Calculated properties

| compound | space group | case | method | remark | result |
|---|---|---|---|---|---|
| Mg3Te2Se | Cc | Te vacancy, site 4a at 0.39 0.25 0.64, in the growth that favours it most | r²SCAN+rVV10 with HSE06 band edges | further charges may be stable | formation energy at the VBM for charge state +2 -1.34 eV; formation energy at the VBM for charge state +1 0.36 eV; formation energy at the VBM for charge state 0 1.92 eV; formation energy at the VBM for charge state -1 4.86 eV; formation energy at the VBM for charge state -2 8.40 eV |
| Ga₅As₃Se₃ | Pmm2 | point defect Si_Ga, 2g (0, 0.34, 0.01), in the defect's most favourable growth limit | r²SCAN+rVV10 with HSE06 band edges | - | formation energy at the VBM for charge state +1 -0.16 eV; formation energy at the VBM for charge state 0 1.25 eV; formation energy at the VBM for charge state -1 2.76 eV |
| cubic scandium oxide | - | point defect Zr_Sc | HSE06 | - | net magnetic moment of the defect with charge +1 0 Bohr magnetons; net magnetic moment of the defect with charge -1 0 Bohr magnetons |
| La₀.₂₅Sr₀.₇₅Pd₂Ge₂ | I4/mmm | random solid solution | r2SCAN | - | average La–Pd nearest-neighbor distance 3.37 angstrom; average La–Ge nearest-neighbor distance 3.44 angstrom; average Sr–Pd nearest-neighbor distance 3.37 angstrom; average Sr–Ge nearest-neighbor distance 3.47 angstrom |